Simulation summary

According to rev-vdW-DF2, a supported Ta_3 cluster on a single layer of WS2 (unreacted with the surface) (remark: the same calculation in r2SCAN+rVV10 missed its lab check; rests on an intact structure that is metastable against reacting with the surface) has an energy of the heaped or upright form less the flat-lying form of 1.07 eV.
According to rev-vdW-DF2, Sn_6/α-cristobalite SiO2(101) with 4.9 single Si–OH groups per nm² (unreacted with the surface) (remark: the same calculation in r2SCAN+rVV10 missed its lab check; the flat form isn't level) has an energy of the heaped or upright form less the flat-lying form of -1.33 eV.
According to r²SCAN+rVV10, a 3-atom copper cluster on oxygen-covered Ru(0001) (1/4 monolayer, hcp hollows, 2×2) (unreacted with the surface) (remark: this method missed its lab check; the slab's magnetism may be an artefact) has an energy of the heaped or upright form less the flat-lying form of 1.37 eV.
At the rev-vdW-DF2 level, W_4 cluster on the clean α-MoO3(010) surface (unreacted with the surface) (remark: the same calculation in r2SCAN+rVV10 missed its lab check; an atom lies within the surface; a larger cell may hold a lower, longer shape; rests on an intact structure that is metastable against reacting with the surface; the flat form isn't level) shows an energy of the heaped or upright form less the flat-lying form of -0.34 eV.
At the rev-vdW-DF2 level, Re_2 on graphene (unreacted with the surface) (remark: the same calculation in r2SCAN+rVV10 missed its lab check) shows an energy of the heaped or upright form less the flat-lying form of -0.52 eV.
According to r²SCAN+rVV10, Au_6 cluster on TiN(111) with NH at 100% of the next-layer N sites (unreacted with the surface) (remark: this method missed its lab check; a larger cell may hold a lower, longer shape; an idealized termination) has an energy of the heaped or upright form less the flat-lying form of 0.10 eV.
At the PBEsol level, Cu_2 supported on Si(100)(2×1)-H, two H per dimer (one on each dimer atom) (unreacted with the surface) (remark: the same calculation in r2SCAN+rVV10 missed its lab check; an atom lies within the surface) shows an energy of the heaped or upright form less the flat-lying form of 0.14 eV.
At the RPBE level, a 3-atom Ni cluster on the bare NiAl(110) surface (unreacted with the surface) (remark: the same calculation in r2SCAN+rVV10 missed its lab check) shows an energy of the heaped or upright form less the flat-lying form of 1.68 eV.
At the r²SCAN+rVV10 level, homoepitaxial Cu cluster of 4 atoms on Cu(111) (unreacted with the surface) (remark: this method missed its lab check) shows an energy of the heaped or upright form less the flat-lying form of 0.76 eV.
At the r²SCAN+rVV10 level, homoepitaxial Al cluster of 6 atoms on Al(111) (unreacted with the surface) (remark: this method missed its lab check; a larger cell may hold a lower, longer shape) shows an energy of the heaped or upright form less the flat-lying form of 0.57 eV.
At the rev-vdW-DF2 level, a supported Mo_6 cluster on a single layer of MoS2 (unreacted with the surface) (remark: the same calculation in r2SCAN+rVV10 missed its lab check) shows an energy of the heaped or upright form less the flat-lying form of -2.29 eV.
According to RPBE, In cluster with 4 atoms on Mo(110) (unreacted with the surface) (remark: the same calculation in r2SCAN+rVV10 missed its lab check; a larger cell may hold a lower, longer shape) has an energy of the heaped or upright form less the flat-lying form of 0.85 eV.
According to PBEsol, a 5-atom Pt cluster on the bare MgO(100) surface (unreacted with the surface) (remark: the same calculation in r2SCAN+rVV10 missed its lab check; the flat form may be barely stable, or a saddle) has an energy of the heaped or upright form less the flat-lying form of -2.38 eV.
According to r²SCAN+rVV10, a 5-atom Co cluster on monolayer MoSe2 (unreacted with the surface) (remark: this method missed its lab check; rests on an intact structure that is metastable against reacting with the surface; the flat form isn't level) has an energy of the heaped or upright form less the flat-lying form of -0.51 eV.
According to r²SCAN+rVV10, a supported Re_6 cluster on a single layer of WSe2 (unreacted with the surface) (remark: this method missed its lab check) has an energy of the heaped or upright form less the flat-lying form of -3.25 eV.
At the rev-vdW-DF2 level, Ni_6 cluster on the clean m-HfO2(-111) surface (unreacted with the surface) (remark: the same calculation in r2SCAN+rVV10 missed its lab check; the flat form isn't level) shows an energy of the heaped or upright form less the flat-lying form of -0.76 eV.
At the RPBE level, W cluster with 4 atoms on Ag(111) (unreacted with the surface) (remark: the same calculation in r2SCAN+rVV10 missed its lab check) shows an energy of the heaped or upright form less the flat-lying form of -0.13 eV.
According to r²SCAN+rVV10, a cluster of 4 Co atoms on the clean β-Mo2N(001) surface (unreacted with the surface) (remark: this method missed its lab check; rests on an intact structure that is metastable against reacting with the surface; the program warned about an electronic state; the slab's magnetism may be an artefact) has an energy of the heaped or upright form less the flat-lying form of 1.23 eV.
According to HSE06+D3(BJ)//r²SCAN+rVV10, a 2-atom tungsten cluster supported on hydroxylated α-Al2O3(0001) bearing 15.3 bridging OH per square nanometre (unreacted with the surface) (remark: the same calculation in r2SCAN+rVV10 missed its lab check; may include a change of the surface itself; rests on an intact structure that is metastable against reacting with the surface; the flat form isn't level) has an energy of the heaped or upright form less the flat-lying form of -0.14 eV.
According to r²SCAN+rVV10, a 4-atom Mo cluster on Pt(111) (unreacted with the surface) (remark: this method missed its lab check; the program warned about an electronic state) has an energy of the heaped or upright form less the flat-lying form of 1.57 eV.
According to RPBE, Pt cluster with 6 atoms on Ir(111) (unreacted with the surface) (remark: the same calculation in r2SCAN+rVV10 missed its lab check; a larger cell may hold a lower, longer shape) has an energy of the heaped or upright form less the flat-lying form of 0.95 eV.
At the rev-vdW-DF2 level, a 3-atom Ag cluster on the bare AlN(10-10) surface (unreacted with the surface) (remark: the same calculation in r2SCAN+rVV10 missed its lab check; the heaped form may be barely stable, or a saddle) shows an energy of the heaped or upright form less the flat-lying form of 0.74 eV.
According to HSE06+D3(BJ)//r²SCAN+rVV10, a 2-atom Cu cluster on the bare GaAs(110) surface (unreacted with the surface) (remark: the same calculation in r2SCAN+rVV10 missed its lab check; an atom lies within the surface) has an energy of the heaped or upright form less the flat-lying form of 1.03 eV.
At the r²SCAN+rVV10 level, a 5-atom Ag cluster on the bare GaN(10-10) surface (unreacted with the surface) (remark: this method missed its lab check) shows an energy of the heaped or upright form less the flat-lying form of 0.27 eV.
At the rev-vdW-DF2 level, a 2-atom Al cluster on monolayer h-BN (unreacted with the surface) (remark: the same calculation in r2SCAN+rVV10 missed its lab check) shows an energy of the heaped or upright form less the flat-lying form of 0.29 eV.
At the PBEsol level, Ru cluster with 6 atoms on Ti(0001) (unreacted with the surface) (remark: the same calculation in r2SCAN+rVV10 missed its lab check; the program warned about an electronic state; the slab's magnetism may be an artefact) shows an energy of the heaped or upright form less the flat-lying form of 8.86 eV.